A 2D slab of MgFeClBr3 was studied in r²SCAN, where its max. atomic spin moment ms equals 3.581 μB.
A sheet of VOBr was studied in HSEsol, where its max. atomic spin moment ms equals 1.874 μB.
Within LAK, a neutral vacant titanium site (6-fold site) in tetragonal BaSrTi2O6 (P4mm, tetragonal) (simulation box of 40 atoms) is found to have a max. atomic spin moment ms of 0.404 μB.
C40 CrSi2(0001) surface (4.2 Å thick film) was studied in optB86b-vdW, where its max. atomic spin moment ms equals 1.591 μB.